When Pr2Ni [C2/m] (spin-orbit: if heavy) is calculated with r2SCAN, the minimum over directions of the phonon-limited resistivity ρ at 300 K (r2SCAN, with SOC correction if any) is 133.93 micro-ohm cm, the r2SCAN electrical resistivity anisotropy ratio (max/min, including any SOC correction) is 1.41, the phonon contribution to the resistivity at 77 K from Ziman's formula with the r2SCAN functional and any spin-orbit coupling (SOC) correction is 34.17 micro-ohm cm, the r2SCAN phonon-limited temperature coefficient of resistivity α at 300 K with any correction for spin-orbit coupling is 0.341 % per K, the τ_Drude (300 K, r2SCAN, SOC-corrected where applicable) is 4.8 fs and the plasma energy ħω_p calculated with r2SCAN, including any SOC shift is 2.58 eV.

We ran r2SCAN on SrGe2 [P-3m1, no. 164] and found that its minimum over directions of the phonon-limited resistivity ρ at 300 K (r2SCAN, with SOC correction if any) is 44.11 micro-ohm cm.

When Al4NiSr [Pmma, no. 51] is calculated with r2SCAN, the minimum over directions of the phonon-limited resistivity ρ at 300 K (r2SCAN, with SOC correction if any) is 22.71 micro-ohm cm.

When MgY2S3 [P-3m1, no. 164] is calculated with r2SCAN, the minimum over directions of the phonon-limited resistivity ρ at 300 K (r2SCAN, with SOC correction if any) is 37.78 micro-ohm cm.

We ran r2SCAN on Ni6Sr3Si2P4 [Immm, no. 71] and found that its minimum over directions of the phonon-limited resistivity ρ at 300 K (r2SCAN, with SOC correction if any) is 29.43 micro-ohm cm.

When Ba4LaO5 [I4] is calculated with r2SCAN, the minimum over directions of the phonon-limited resistivity ρ at 300 K (r2SCAN, with SOC correction if any) is 43.13 micro-ohm cm.

We ran r2SCAN on BaCu2Ga [R-3m] and found that its minimum over directions of the phonon-limited resistivity ρ at 300 K (r2SCAN, with SOC correction if any) is 15.57 micro-ohm cm.

We ran r2SCAN on Sc2TiN3 [I4/mmm] and found that its minimum over directions of the phonon-limited resistivity ρ at 300 K (r2SCAN, with SOC correction if any) is 14.80 micro-ohm cm.